DFT results

[r2SCAN with the coupling to phonons] Hf4C3N [R-3m]: γ (r2SCAN) = 3.63 mJ/(mol K²)
[r2SCAN with the coupling to phonons] Ge2MgNd2 [P4/mbm]: γ (r2SCAN) = 5.04 mJ/(mol K²)
[r2SCAN with the coupling to phonons] Cl2ILa4Pb2 [P-3m1]: γ (r2SCAN) = 7.37 mJ/(mol K²)
[r2SCAN with the coupling to phonons] Cu3Se4Ti [P-43m]: γ (r2SCAN) = 35.96 mJ/(mol K²)